At the r²SCAN+U+rVV10 level, VSnRbBr6 (space group P312) shows a computed band gap of 0.64 eV.

According to HSE06, Ag3FeC6N6 (space group P-31m) has a computed band gap of 2.43 eV.